Computed values

HfZrO4 (space group Pc, No. 7), H–Si defect pair (H_i–Si_Hf), polar orthorhombic phase, Hf and Zr in alternate (001) planes, charge 0, spin 1/2, about C1 symmetry, nucleus: Hf with 7 O at 2.09 to 2.28 Å, 3.17 Å from the atom with the most spin by HSE06 hybrid DFT (remark: this charge is never the stable one; the isotropic part lacks core polarization) -> isotropic ¹⁷⁷Hf hyperfine coupling a 4.94 MHz, axial ¹⁷⁷Hf hyperfine coupling b (A∥ = a + 2b) 0.52 MHz
m-HfO2, Tc on Hf's site, charge 0, spin 3/2, about C1 symmetry, nucleus: Hf with 7 O at 2.04 to 2.22 Å, 3.17 Å from the atom with the most spin by DD-PBE0 on HSE06 geometries (remark: hardly checked against measurements for such a metal; the isotropic part lacks core polarization) -> isotropic ¹⁷⁷Hf hyperfine coupling a 10.2 MHz, axial ¹⁷⁷Hf hyperfine coupling b (A∥ = a + 2b) 0.48 MHz